DFT results

* Sr2ZrSnO6 (C2/m): LDA lowest optical phonon frequency at Γ (imaginary shown as negative) 70.72 1/cm
* LuPdGe (P63mc): PW91 lowest optical phonon frequency at Γ (imaginary shown as negative) 71.91 1/cm
* Mg6SeSTe4 (P3): SevenNet-l3i5 (machine-learned potential) lowest optical phonon frequency at Γ (imaginary shown as negative) 48.70 1/cm
* ordered Ga0.2Al0.8As (Cm, no. 8): PET-MAD-S 1.6+D3(BJ) (machine-learned potential) lowest optical phonon frequency at Γ (imaginary shown as negative) 77.31 1/cm
* cubic CdSe (F-43m, no. 216), ε_[001] = +1.5%, uniaxial: PET-OMat-S (machine-learned potential) lowest optical phonon frequency at Γ (imaginary shown as negative) 153.5 1/cm
* ordered Sn0.25Si0.25Ge0.5 (P-4m2, no. 115), uniaxially strained by -3% along [100], zero transverse strain: LDA lowest optical phonon frequency at Γ (imaginary shown as negative) 56.70 1/cm
* VTiCN (P4/mmm, no. 123): SevenNet-0 (machine-learned potential) lowest optical phonon frequency at Γ (imaginary shown as negative) 167.9 1/cm
* ordered Al0.5Ga0.5P (P-4m2, no. 115), ε_[110] = -2.25%, uniaxial: rSCAN lowest optical phonon frequency at Γ (imaginary shown as negative) 129.1 1/cm